Simulation summary

Calculations on the reaction N-H* + Hf(OiPr)4 → N-Hf(OiPr)3* + iPrOH (Hf(OiPr)4 = tetraisopropoxohafnium) at a full inhibitor layer of acetylacetone (enol) (bound by Hacac + NH2* → C5H7O2* + NH3; 3.4 per nm²), less one molecule per cell, on amorphous Si<sub>3</sub>N<sub>4</sub> with 4.3×10¹⁴ cm⁻² NH<sub>2</sub> and 4.3×10¹⁴ cm⁻² NH (1.16 nm² cell, gas at 10 Pa) with transition-state theory on rev-vdW-DF2//r2SCAN+rVV10 (remark: not checked against measurements; crowded by its periodic images; from a constrained structure, not a true saddle; its edge-sharing tetrahedra may be unusually reactive; one patch of a glass that a learned potential made; the slab has a lower form; with estimated vibrations) yield an Arrhenius activation energy for reaction from the adsorbed state (250 °C) of 2.98 eV and a decadic logarithm of the rate coefficient in s⁻¹ for reaction out of the adsorbed state at 250 °C of -15.6.
With r2SCAN, we obtain for the N_O defect in a-Ga-Zn-O (Ga/Zn = 1/5) (at an O site originally bonded to Ga at 1.80 Å, Ga at 1.82 Å, Zn at 1.96 Å) (remark: a learned potential made the glass; not checked against measurements, and a related check on crystals missed; the RPA puts such levels lower in energy; one site in one model; includes a lasting rearrangement of the glass) an E<sub>CBM</sub> - E(1+/1−) of 0.92 eV.
Calculations on the gas-phase reaction CH2CHCHCCCH2 → CH2CCHCCCH2 + H with a collision-limit estimate on PBE0-D3(BJ) with Lindemann falloff (remark: not checked against measurements) yield a log10 of an upper bound on the rate constant in s⁻¹ at 300 °C, in 100 Pa of N<sub>2</sub> of -16.1.
With r2SCAN on PBEsol geometries, we obtain for randomly placed Cl atoms on N sites in tantalum mononitride [Fm-3m, no. 225] (5.8 per 100 lattice sites, or 12% of the N sites) (remark: the perfect host distorts too; the lattice partly rebuilt itself on relaxing; a cell changed shape, which a film might not allow) a density of states at the Fermi level of 0.28 states/(eV atom).
With LAK on r2SCAN geometries, we obtain for an O atom (bonded to 3 In; 3.20 Å from the defect) at interstitial H (charge -1; as a hydroxyl; nearest metals Ga at 2.3 Å, In at 2.5 Å, In at 2.5 Å, In at 2.8 Å and Ga at 2.9 Å) in amorphous InGaZnO_x (In/Ga/Zn molar ratio 3/1/1) (remark: such values missed their lab check; a learned potential made the glass; it may ionize in a larger cell; metals trap two of the electrons, and in HSE06 such forms are almost never as stable as charge +1; includes a lasting rearrangement of the glass) a nuclear quadrupole coupling constant C_Q of ¹⁷O of 4.98 MHz.
With a collision-limit estimate on PBE0-D3(BJ), we obtain for the gas-phase reaction InMe3(thf) → InMe3 + THF (thf: tetrahydrofuran) (remark: not checked against measurements) a log10 of the upper-bound first-order rate constant (s⁻¹) in the high-pressure limit at 200 °C of 12.5.
Calculations on Cl trapped at a vacancy of N in titanium mononitride [Fm-3m, no. 225] (Cl next to 6 Ti and 12 N) with r2SCAN yield a Cl LVM energy (lowest of 3 modes, fixed host) of 44 meV, a Cl vibrational energy ħω (middle of three modes, frozen host lattice) of 44 meV and a highest Cl vibrational frequency ħω in the rigid-lattice approximation of 44 meV.
Calculations on S substituting for Ti at the coincidence interface of C54 TiSi2(001) with Ru(0001) (one solute atom per 0.79 nm², matched at 1:3 surface cells, rotated by 29.9°, Ru strained by 2% and 1.4%, with a the shortest axis and c the longest) with r2SCAN (remark: this method missed its lab check; an idealized interface, with no sites tried inside the Ru; the conductor would break within itself first) yield a change in ideal work of separation per segregant atom, Rice-Wang thermodynamic model, segregant on the TiSi<sub>2</sub> fracture surface (negative if embrittling) of -4.05 eV and a ΔW<sub>sep</sub>/A, solute on the TiSi<sub>2</sub> fracture surface of -0.83 J/m².
Calculations on B2 LaTl (r2SCAN structure) with HSE06 yield a ρλ at constant λ of 26.6 ×10⁻¹⁶ Ω m².
With ωB97M-V//ωB97X-D3(BJ), we obtain for the gas-phase silylation Pt(acac)2 + SiH4 → Pt(SiH3)(acac) + Hacac (Hacac: acetylacetone (enol), acac: acetylacetonate) a κ<sub>Eck</sub> at 100 °C for the highest-lying TS of 1.1, a κ<sub>Eck</sub> at 200 °C for the highest-lying TS of 1, a κ<sub>Eck</sub> at 300 °C for the highest-lying TS of 1 and a κ<sub>Eck</sub> at 400 °C for the highest-lying TS of 1.
Calculations on Se incorporated on the O sublattice in IGZO [P2/m, no. 10] (Ga and Zn ordered in rows, charge +3, spin 1/2, on the O site with 1 Ga and 3 In at a mean 2.15 Å, about C1 symmetry) with HSE06 (remark: this charge is never the stable one) yield a combined contribution of all gallium atoms to the net spin magnetisation of 0.02 electrons, a combined contribution of all indium atoms to the net spin magnetisation of 0.04 electrons, a combined contribution of all oxygen atoms to the net spin magnetisation of 0.48 electrons, a combined contribution of all selenium atoms to the net spin magnetisation of 0.46 electrons and a combined contribution of all zinc atoms to the net spin magnetisation of 0.00 electrons.
With LDA on r2SCAN+rVV10 geometries, we obtain for a short-circuited NiSi<sub>2</sub>(111)/HfO<sub>2</sub>(111)/NiSi<sub>2</sub>(111) capacitor with a ferroelectric Pca2_1 film and Si-terminated electrodes (6 cation planes thick, fluorite-type NiSi2 strained to fit the film, abrupt single-domain model, polarization counted from cubic fluorite) (remark: not checked against measurements; the electrode is strained by up to 6.5%) an out-of-plane electric field in the film (negative when opposite to the polarization) of 2.8 MV/cm.
With scalar-relativistic ωB97M-V, we obtain for a free pair of neutral chromium and lutetium atoms (lowest electronic state found, relative to the separate atoms) (remark: not checked against measurements) an interaction energy at a separation of 0.7 Å of 631.0 eV, an interaction energy at a separation of 0.8 Å of 356.3 eV, an interaction energy at a separation of 0.9 Å of 205.3 eV, an interaction energy at a separation of 1 Å of 122.0 eV, an interaction energy at a separation of 1.1 Å of 74.50 eV and an interaction energy at a separation of 1.2 Å of 46.05 eV.
Calculations on an O atom (neighbours Ga at 1.89 Å (which has 5 O), In at 2.16 Å (6 O), In at 2.26 Å (6 O), In at 2.33 Å (6 O)) in amorphous InGaZnO_x (In/Ga/Zn molar ratio 10/1/1) (defect-free, quenched sample 3, 1 eV broadening, energy scale calibrated to ZnO's measured peak) with r2SCAN with a full core hole (remark: not checked against measurements; a learned potential made the glass) yield an O K-edge absorption cross section at the 1st of 4 peaks of 0.93 Mb, a X-ray absorption cross-section σ at the 2nd of 4 O K-edge peaks of 0.80 Mb, a σ<sub>peak</sub> (O K-edge XAS, peak 3 of 4) of 0.57 Mb and an O K-edge XAS peak cross-section (peak 4 of 4) of 0.39 Mb.
With scalar-relativistic r2SCAN, we obtain for a free pair of neutral lithium and bismuth atoms (lowest electronic state found) an energy of the HOMO with the atoms 0.4 Å apart of -6.92 eV, an energy of the HOMO with the atoms 0.45 Å apart of -6.91 eV, an energy of the HOMO with the atoms 0.5 Å apart of -6.93 eV, an energy of the HOMO with the atoms 0.6 Å apart of -6.84 eV, an energy of the HOMO with the atoms 0.7 Å apart of -6.45 eV and an energy of the HOMO with the atoms 0.8 Å apart of -6.06 eV.
Calculations on the gas-phase ion-pair formation e⁻ + VOF3 → VOF2⁺ + F⁻ + e⁻ with ωB97M-V//ωB97X-D3(BJ) (remark: not checked against measurements) yield a thermodynamic energy threshold E<sub>thr</sub> at 0 K of 11.92 eV.
With r2SCAN on r2SCAN+rVV10 geometries, we obtain for Ta-doped 2H-MoTe<sub>2</sub> (P63/mmc) with 3.12% of Mo sites substituted (4.1×10²⁰ cm⁻³) (bulk layered crystal, periodic array of neutral dopants, at the undoped r2SCAN+rVV10 lattice) (remark: not checked against measurements) a Δ(E<sub>V</sub> − E<sub>F</sub>) due to SOC for the undoped host with rigid bands at the same hole concentration p of -0.017 eV.
Calculations on the aqueous cleavage of the Si-O bond of SiF3-OSi(OH)3 (a cluster model of SiO2) by water (helped by H2PO4⁻) (3 further explicit waters, etchant at 1 mol/L, associative path) with ωB97M-V/SMD//B3LYP-D4 (remark: this method missed its lab check; a lower path may exist) yield a ΔG‡ component at 25 °C from the electronic energy in vacuum of 115.1 kJ/mol, an implicit solvation term in ΔG‡ (25 °C) of -65.6 kJ/mol, a ZPE correction to the activation free energy at 25 °C of -1.8 kJ/mol, a thermal enthalpy contribution to ΔG‡ at 25 °C of 1.3 kJ/mol and an entropic barrier −TΔS‡ at 25 °C of -3.4 kJ/mol.
Calculations on an ordered monolayer of the thiol C12H26S (R-SH → RS* + H*, R = dodecyl, H* on a surface anion) on bare Cu2O(111) (3.23 molecules per nm², 1 per cell) with BEEF-vdW on rev-vdW-DF2 geometries (remark: this kind of calculation missed its lab check; such changes were mostly too negative; a non-stoichiometric surface may be more stable; includes a rearrangement of the surface) yield a work function change upon coating (vacuum level shift, no band bending) of -1.26 eV.
With DD-RSH-CAM, we obtain for a Ta interstitial in 2H-molybdenum diselenide (remark: a lower state may be missing; a charge may not be stable; a further charge may be stable; this method missed its lab check) a most positive stable charge of 3 e.
With HSE06 on r2SCAN+rVV10 geometries, we obtain for a bilayer of α-In2Se3 (fourfold side down) on α-In2Se3 (fourfold side up) in AcBbA BcCaB stacking (under a vertical pressure of 4 GPa, sites lettered from the bottom, anions in capitals) (remark: not checked against measurements; a layer's own planes slip at some shifts, so it may keep its form only by symmetry) a calculated bandgap of 1.30 eV.
Calculations on a Cu interstitial complexed with N incorporated on the O sublattice in corundum (aluminium oxide) (in its lowest form at each charge) with r2SCAN (remark: not checked against measurements) yield a relaxation volume in charge state +2 with the Fermi level at the valence band maximum of 13.4 Å^3 and a trace of the relaxation volume tensor for q = +2, E<sub>F</sub> at the CBM of 29.3 Å^3.
With LDA, we obtain for orthorhombic Pca2_1 HfO<sub>2</sub> with Al and Ti on 6.25% and 3.12% of the cation sites and compensating V_O on 1.56% of the O sites (stress-free, one quasi-random Hf29Al2TiO63 cell, single domain, axis 1 the long one and 3 along the polarization as counted from fluorite) (remark: not checked against measurements) a thin-film piezoelectric coefficient d33,f along c, substrate-clamped of -3.73 pm/V.
With transition-state theory on r2SCAN+rVV10, we obtain for the reaction Si(nBu)(OH)3 → C4H11O3Si* + H* (by O-H scission, opening one of the surface's Si-O bonds; Si(nBu)(OH)3 = butyltrihydroxysilane) on amorphous SiO<sub>2</sub> with 4.1 OH/nm² (1.45 nm² cell, gas at 10 Pa) (remark: this method missed its lab check on sticking probabilities; one patch of a glass that a learned potential made; the slab has a lower form) an Arrhenius activation energy for reaction from the adsorbed state (250 °C) of 0.85 eV, a log10(A / s⁻¹) for the reaction from the adsorbed state at 250 °C of 13.4, a decadic logarithm of the rate coefficient in s⁻¹ for reaction out of the adsorbed state at 250 °C of 5.2, a log k<sub>b</sub> (base 10, backward reaction, s⁻¹) at 250 °C of 1.2 and a log₁₀ of the forward reaction rate per surface site (s⁻¹) at 250 °C, back reaction ignored of 1.6.
With scalar-relativistic CCSD(T), we obtain for an isolated pair of neutral Co and Ir atoms (lowest electronic state found, classical scattering by the repulsive part of the potential, by centre-of-mass energy) (remark: not checked against measurements; less sure, as one determinant describes the pair poorly) a momentum-transfer cross section at 100 eV of 4.07 Å².
With HSE06 on r2SCAN+rVV10 geometries, we obtain for an unsupported (010) nanosheet comprising 6 cationic layers of m-HfO<sub>2</sub> (P21/c) (with 2 HF taken up on each face per 26 Å² cell) (remark: not checked against measurements; sensitive to the arrangement of H) a magnitude of the vacuum-level offset between the two faces of 0.00 eV and an ionisation energy minus that of the adsorbate-free film (taken from the bulk valence band edge, mean of both sides) of -0.68 eV.
Calculations on electron-impact dissociative attachment of ClO<sub>3</sub>F gas forming ClO<sub>3</sub> and F⁻ with r2SCAN-D4//ωB97X-D3(BJ) (remark: not checked against measurements) yield a thermodynamic energy threshold E<sub>thr</sub> at 0 K of -0.58 eV.
With ωB97M-V//ωB97X-D3(BJ), we obtain for gaseous MoCl(PMe3)2 (name: chlorobis(trimethylphosphine)molybdenum) an E(cation, optimized) − E(cation, neutral geometry) of -0.41 eV and an E(anion//anion) − E(anion//neutral) of -0.24 eV.
Calculations on the gas-phase insertion reaction of SiCl<sub>2</sub> with IrF<sub>6</sub> giving Ir(SiCl<sub>2</sub>F)F<sub>5</sub> with PW6B95-D3(BJ)//ωB97X-D3(BJ) (remark: the same calculation in ωB97M-V missed its lab check on transition metals' reaction enthalpies; a species has a lower, rearranged form; strong spin-orbit coupling is left out) yield a Δ<sub>r</sub>H(298 K) of -320.0 kJ/mol.
Calculations on Cu self-diffusion along the Σ9 (111)/(-1-15)[1-10] asymmetric tilt grain boundary in fcc Cu with PBEsol (remark: the same calculation in r2SCAN missed its lab check) yield a Cu vacancy migration energy along [1-10] of 0.29 eV, a Cu vacancy migration energy along [11-2] of 0.72 eV and an activation energy for Cu self-interstitial migration along [1-10] of 0.22 eV.
With r2SCAN+rVV10, we obtain for an unsupported w-GaN(10-10) film (P6_3mc, 7 cation layers) (bare) (remark: not checked against measurements) an E<sub>surf</sub> (mean of both faces) of 2.10 J/m², a total energy minus that of bulk wurtzite (B4, P63mc) of 308.8 meV per cation and a magnitude of the vacuum-level offset between the two faces of 0.00 eV.
Calculations on one Ti atom on substrate-free monolayer 1H-MoSe<sub>2</sub> with an isolated O_Se point defect in the top Se sublayer with rev-vdW-DF2 on r2SCAN+rVV10 geometries (remark: the same calculation in r2SCAN+rVV10 missed its lab check) yield an adsorption energy at the most stable site, relative to the isolated atom (positive = bound) of 3.65 eV, an energy at the penetration transition state, referenced to the free atom of -2.06 eV, an energy at the most stable site relative to an adatom on the pristine sheet of -1.48 eV and an energy change from an adatom on the pristine sheet to the transition state for crossing the sheet of 0.11 eV.